Q: What does LC-ωPBE give for NaBeP in No. 129?
A: The theoretical band-gap energy is 6.75 eV.

Task: estimate the PBEsol result for ScZrMn4 in No. 216.
Answer: D(E) averaged from about 0.2 eV below to about 0.2 eV above E_F 1.231 states/eV per atom, spin polarization near E_F 41.92 %, G_VRH 30.62 GPa, Young's modulus (Voigt–Reuss–Hill average) 87.26 GPa, elastic modulus C11 241.7 GPa and elastic modulus C12 169.6 GPa

Task: estimate the r2SCAN result for HfTiPd in P4/nmm.
Answer: min. optical phonon freq. at Γ (imag. as negative) 74.45 cm-1

Task: estimate the SG4 result for NiSn in No. 194.
Answer: theoretical band-gap energy 0.00 eV

Q: What does HISS give for SrAuSi2P3 in No. 11?
A: The m_h* (harmonic average over directions) is 0.372 m_0, the G_VRH is 19.61 GPa, the Young's modulus (Voigt–Reuss–Hill average) is 51.58 GPa, the ω_max(Γ) of the simulation cell is 546.0 cm-1, the Voigt-Reuss-Hill Poisson ratio ν_VRH is 0.315 and the polycrystalline longitudinal sound velocity is 3.967 km/s.

Task: estimate the LMBJ result for PbCdZn6Se8 in No. 111.
Answer: effective mass of electrons 0.28 m_0

Q: What does HSE06 give for CsLaIn2Br6 in No. 146?
A: The min. optical phonon freq. at Γ (imag. as negative) is 29.24 cm-1.

Task: estimate the HSE12 result for InTi2C in R3m.
Answer: cell volume per atom 14.8 Å3/atom

Q: What does PBEsol give for LiIrS2 in No. 164 (remark: without LO-TO splitting)?
A: The highest-frequency Γ mode without LO–TO splitting is 347 cm-1.

Q: What does DSH give for lead dioxide in No. 87?
A: The theoretical direct band gap is 2.437 eV.

Q: What does r2SCAN give for HgZn3Se3Te in No. 156?
A: The formation enthalpy is -0.59 eV atom⁻¹.

Task: estimate the MACE-MPA-0 (machine-learned potential) result for Na2SrPbI6 in R3.
Answer: elastic modulus C44 7.26 GPa, Voigt-Reuss-Hill Poisson ratio ν_VRH 0.325, polycrystalline longitudinal sound velocity 2.310 km/s, polycrystalline shear wave velocity 1.175 km/s and Debye characteristic temperature from elastic data 111.7 K

Task: estimate the optPBE-vdW result for AgCu2I4 in No. 111 (-2.4% biaxial strain in the (001) plane).
Answer: theoretical band-gap energy 0.00 eV

Q: What does r2SCAN give for Mg2Sn3S3Se2 in No. 166?
A: The min. optical phonon freq. at Γ (imag. as negative) is 17.74 cm-1.

Task: estimate the r2SCAN result for TlAlS2 in No. 140.
Answer: cell volume per atom 24.9 Å3/atom

Task: estimate the PBEsol result for HgCd2SSe2 in No. 156.
Answer: theoretical band-gap energy 0.00 eV

Q: What does HSE06 give for AgSnGaF6 in P312 (-1% biaxial strain in the (11-20) plane)?
A: The theoretical band-gap energy is 4.19 eV.

Q: What does r2SCAN give for ordered Hf0.5Ti1.5N in No. 38?
A: The min. optical phonon freq. at Γ (imag. as negative) is 64.73 cm-1.

Q: What does AM05 give for Hf3TiRh4Bi4 in No. 215?
A: The theoretical band-gap energy is 0.64 eV.

Q: What does r2SCAN give for Nb2Cr3Mo in No. 166 (-1% biaxial strain in the (0001) plane)?
A: The unit cell dimension a is 4.911 Å, the unit cell dimension c is 12.50 Å, the ρ_calc is 8.355 g/cm³, the avg. NN distance r_NN is 2.611 Å, the minimum distance from Nb to its nearest neighbors is 2.889 Å and the d_max from Nb to its first coordination shell is 3.059 Å.

Q: What does r2SCAN0 give for wurtzite-derived Zn3MoN4 (-3% biaxial strain in the (001) plane)?
A: The theoretical band-gap energy is 4.18 eV.

Task: estimate the r2SCAN result for HfIr in No. 123 (on the lattice of NbIr) (remark: without LO-TO splitting).
Answer: highest-frequency Γ mode without LO–TO splitting 162 cm-1

Task: estimate the PBEsol result for YAlPAs in R3m.
Answer: min. optical phonon freq. at Γ (imag. as negative) -30.41 cm-1, mean electronic dielectric constant ε_∞ 9.234 and directionally averaged long-wavelength refractive index 3.039

Task: estimate the PBEsol result for AuSnSb in No. 216.
Answer: incompressibility 79 GPa